## SOF2 (P21/c), (011) surface
r2SCAN+rVV10 results
remark: perhaps lowered by a distortion
E_surf: 0.2 J/m2

## Sr6La2Al4O15 (310) (C2)
DFT (r2SCAN) results
E_surf: 1.0 J/m2

## HfTiN (010) (Cmmm)
DFT (r2SCAN) results
E_surf: 2.5 J/m2

## Li2WSiN4 (110) (I-4)
DFT (r2SCAN) results
E_surf: 1.7 J/m2

## SiC (901) (Pnnm)
DFT (r2SCAN) results
E_surf: 2.8 J/m2
measured: SiC (phase not stated): mean surface energy = 2.8 J/m² (ceramic)

## NF3 (100) (P2_13)
r2SCAN+rVV10 results
E_surf: 0.1 J/m2

## CsNaY3(O2)F9 (001) (Amm2)
r2SCAN+rVV10 results
E_surf: 0.6 J/m2

## Hg2PoSe (100) (P2/m)
r2SCAN+rVV10 results
E_surf: 0.2 J/m2